PBEsol ΔSCF on r2SCAN geometries predicts that a defect pair of a Be substitutional on Si and a vanadium substitutional on Si in 4H-SiC (4H polytype, charge -1, on the Si site with 4 C at 1.88 to 1.89 Å and the Si site with 4 C at 1.89 to 1.90 Å, atom: V with 4 C at 1.83 to 1.99 Å, part of the defect) (remark: such values missed their lab check, which had only other elements; less sure, as charge may have moved towards the hole) has a V 2p CLS vs. substitutional vanadium (V) on the Si site in charge state +1 of -0.97 eV.